Computed values

| Compound | Symmetry | Method | Atomic volume [Å³/atom] |
|---|---|---|---|
| Ca3Ge9B36C | R3m, rhombohedral | r2SCAN | 10.4 |
| CaRh2Si | Pnma, orthorhombic | r2SCAN | 16.6 |
| Zn2TiON2 | P21, monoclinic | r2SCAN | 12.0 |
| CaZnO2 | Pna21, orthorhombic | r2SCAN | 14.1 |